First-principles data

At the r2SCAN level, Gd$_{3}$Ni$_{3}$AlGa$_{2}$ (Amm2) (remark: doubtful: it includes the strain energy of another functional's geometry) shows an alloy formation enthalpy from the P$\bar{6}$2m parent compounds GdNiAl and GdNiGa of -2.802 meV per atom.
At the PET-MAD-S 1.6 (machine-learned potential) level, Rb$_{4}$NaAgLi$_{2}$Te$_{4}$ (I$\bar{4}$2m) shows an average volume per atom of 33.6 Å3/atom.
At the r2SCAN level, a H$_{i}$[0] center in Ta$_{8}$Pt (I4/mmm) (27-atom cell, Ta-rich growth conditions) shows a defect formation enthalpy ΔH$_{f}$ of -0.30 eV.
According to r²SCAN+rVV10, Co$_{2}$Pd$_{3}$Ni$_{4}$ (C2/m) has a magnetic moment of 0.88 μB/atom.